1. amorphous phase of In-Ga-Zn-O with 1:3:6 cation stoichiometry, O atom (neighbours Ga at 1.86 Å (which has 4 O), Ga at 1.88 Å (4 O), Zn at 1.90 Å (4 O)), pristine structure from quench run 5: DFT-r2SCAN (remark: not checked against measurements; a learned potential made the glass) O 1s binding energy shift without final-state effects, relative to the O average in the defect-free film 0.47 eV
2. a-In-Zn-O (cation ratio In:Zn = 1:1), O atom (bonded to 3 In and 1 Zn; 2.50 Å from the defect) at an O vacancy holding two H (charge 0; as two H on metals; the missing O was bonded to 3 In and 1 Zn; nearest metals Zn at 1.9 Å, In at 2.1 Å, In at 2.2 Å, In at 2.8 Å and In at 3.0 Å): DFT-r2SCAN (remark: not checked against measurements; a learned potential made the glass; with the core hole its sign may differ) O 1s binding energy shift without final-state effects, relative to the O average in the defect-free film 0.05 eV, initial-state O 1s core-level binding energy shift relative to the same atom in the defect-free structure 0.26 eV
3. a-In-Zn-O (cation ratio In:Zn = 1:2), O atom (bonded to 3 In; 3.68 Å from the defect) at interstitial H (charge +1; as a hydroxyl; nearest metals Zn at 2.5 Å, Zn at 2.5 Å, Zn at 2.7 Å, Zn at 2.7 Å and In at 2.8 Å): DFT-r2SCAN (remark: not checked against measurements; a learned potential made the glass; without the cell's charged background, about 0.2 eV higher per unit of positive charge; with the core hole its sign may differ) O 1s binding energy shift without final-state effects, relative to the O average in the defect-free film -0.62 eV, initial-state O 1s core-level binding energy shift relative to the same atom in the defect-free structure -0.15 eV
4. amorphous In-Ga-Zn oxide (In:Ga:Zn = 1:4:1), O atom (neighbours Ga at 1.81 Å (which has 4 O), Zn at 1.99 Å (4 O), In at 2.26 Å (5 O); 2.53 Å from the defect) at an O vacancy holding two H (charge 0; as two H on metals; the missing O was bonded to 1 In, 1 Ga and 1 Zn; nearest metals Zn at 2.1 Å, Ga at 2.2 Å, In at 2.6 Å, Ga at 2.8 Å and Zn at 3.1 Å): DFT-r2SCAN (remark: not checked against measurements; a learned potential made the glass; with the core hole its sign may differ) O 1s binding energy shift without final-state effects, relative to the O average in the defect-free film -0.50 eV, initial-state O 1s core-level binding energy shift relative to the same atom in the defect-free structure -0.49 eV
5. amorphous phase of In-Ga-Zn-O with 5:1:6 cation stoichiometry, O atom (bonded to 2 In and 1 Zn; 3.92 Å from the defect) at an O vacancy holding two H (charge 0; as one H on metal and a hydroxyl; the missing O was bonded to 2 In and 1 Ga; nearest metals Ga at 1.9 Å, In at 2.3 Å, In at 2.5 Å, Zn at 3.2 Å and Zn at 3.8 Å): DFT-r2SCAN (remark: not checked against measurements; a learned potential made the glass; it may ionize in a larger cell; with the core hole its sign may differ) O 1s binding energy shift without final-state effects, relative to the O average in the defect-free film 0.09 eV, initial-state O 1s core-level binding energy shift relative to the same atom in the defect-free structure -0.16 eV
6. amorphous phase of In-Ga-Zn-O with 2:1:1 cation stoichiometry, O atom (bonded to 3 In and 1 Ga; 3.81 Å from the defect) at an O vacancy (charge 0; the missing O was bonded to 1 In and 2 Ga; nearest metals In at 1.6 Å, Ga at 1.7 Å, Ga at 2.2 Å, Zn at 3.4 Å and Zn at 3.5 Å): DFT-r2SCAN (remark: not checked against measurements; a learned potential made the glass; with the core hole its sign may differ) O 1s binding energy shift without final-state effects, relative to the O average in the defect-free film 0.02 eV, initial-state O 1s core-level binding energy shift relative to the same atom in the defect-free structure -0.10 eV
7. amorphous phase of In-Ga-Zn-O with 2:1:2 cation stoichiometry, O atom (bonded to 2 In and 2 Zn; 3.78 Å from the defect) at interstitial H (charge -1; as a hydroxyl; nearest metals In at 2.6 Å, In at 2.6 Å, Zn at 2.8 Å, In at 2.9 Å and Zn at 3.1 Å): DFT-r2SCAN (remark: not checked against measurements; a learned potential made the glass; it may ionize in a larger cell; metals trap two of the electrons, and in HSE06 such forms are almost never as stable as charge +1; without the cell's charged background, about 0.2 eV higher per unit of positive charge; with the core hole its sign may differ) O 1s binding energy shift without final-state effects, relative to the O average in the defect-free film -0.40 eV, initial-state O 1s core-level binding energy shift relative to the same atom in the defect-free structure -0.01 eV
8. amorphous phase of In-Ga-Zn-O with 4:2:3 cation stoichiometry, O atom (bonded to 1 In, 1 Ga and 1 Zn; 3.28 Å from the defect) at an O vacancy holding one H (charge -1; as H on metal; the missing O was bonded to 1 In, 1 Ga and 2 Zn; nearest metals Ga at 1.7 Å, Zn at 1.9 Å, Zn at 1.9 Å, In at 2.6 Å and Ga at 3.2 Å): DFT-r2SCAN (remark: not checked against measurements; a learned potential made the glass; metals trap two of the electrons, and in HSE06 such forms are almost never as stable as charge +1; without the cell's charged background, about 0.2 eV higher per unit of positive charge; with the core hole its sign may differ) O 1s binding energy shift without final-state effects, relative to the O average in the defect-free film -0.28 eV, initial-state O 1s core-level binding energy shift relative to the same atom in the defect-free structure 0.22 eV
9. a-In-Ga-O (cation ratio In:Ga = 1:2), O atom (bonded to 1 In and 2 Ga; 1.59 Å from the defect) at interstitial H (charge -1; as a hydroxyl; nearest metals Ga at 2.5 Å, Ga at 2.5 Å, Ga at 2.5 Å, Ga at 2.6 Å and In at 2.8 Å): DFT-r2SCAN (remark: not checked against measurements; a learned potential made the glass; metals trap two of the electrons, and in HSE06 such forms are almost never as stable as charge +1; includes a lasting rearrangement of the glass; without the cell's charged background, about 0.2 eV higher per unit of positive charge; with the core hole its sign may differ) O 1s binding energy shift without final-state effects, relative to the O average in the defect-free film 0.50 eV, initial-state O 1s core-level binding energy shift relative to the same atom in the defect-free structure 0.28 eV
10. amorphous phase of In-Ga-Zn-O with 3:1:2 cation stoichiometry, O atom (bonded to 1 In, 1 Ga and 1 Zn; 3.81 Å from the defect) at an O vacancy (charge +2; the missing O was bonded to 3 In; nearest metals In at 2.5 Å, In at 2.6 Å, In at 3.0 Å, Zn at 3.2 Å and Zn at 3.4 Å): DFT-r2SCAN (remark: not checked against measurements; a learned potential made the glass; without the cell's charged background, about 0.2 eV higher per unit of positive charge; with the core hole its sign may differ) O 1s binding energy shift without final-state effects, relative to the O average in the defect-free film -0.25 eV, initial-state O 1s core-level binding energy shift relative to the same atom in the defect-free structure 0.04 eV
11. amorphous phase of In-Ga-Zn-O with 3:1:1 cation stoichiometry, O atom (bonded to 3 In and 1 Zn; 3.26 Å from the defect) at an O vacancy with one H 2.8 Å away (charge -1; as H on metal; the missing O was bonded to 3 In; the metals nearest to the vacant site are In at 1.6 Å, In at 1.8 Å, In at 2.3 Å, In at 3.2 Å and Ga at 3.6 Å): DFT-r2SCAN (remark: not checked against measurements; a learned potential made the glass; it may ionize in a larger cell; metals trap two of the electrons, and in HSE06 such forms are almost never as stable as charge +1; without the cell's charged background, about 0.2 eV higher per unit of positive charge; with the core hole its sign may differ) O 1s binding energy shift without final-state effects, relative to the O average in the defect-free film -0.17 eV, initial-state O 1s core-level binding energy shift relative to the same atom in the defect-free structure 0.16 eV
12. amorphous In-Ga-Zn oxide (In:Ga:Zn = 5:1:3), O atom (bonded to 2 In, 1 Ga and 1 Zn; 3.33 Å from the defect) at an O vacancy (charge +2; the missing O was bonded to 3 In and 1 Zn; nearest metals Zn at 2.1 Å, In at 2.5 Å, In at 2.6 Å, In at 2.8 Å and Zn at 3.1 Å): DFT-r2SCAN (remark: not checked against measurements; a learned potential made the glass; includes a lasting rearrangement of the glass; without the cell's charged background, about 0.2 eV higher per unit of positive charge; with the core hole its sign may differ) O 1s binding energy shift without final-state effects, relative to the O average in the defect-free film 0.49 eV, initial-state O 1s core-level binding energy shift relative to the same atom in the defect-free structure -0.39 eV